HSE06 predicts that ZnPd(BO3)2 in P21/c has a calculated band gap of 2.2 eV.